PET-OMat-S (machine-learned potential) run on Ru6Al5Sn [Cmmm] finished: atomic volume = 14.1 Å^3/atom
SOGGA run on Ag₂CdSnTeS₂Se [Cm, monoclinic], +2.4% uniaxial strain along [010] finished: atomic volume = 26.4 Å^3/atom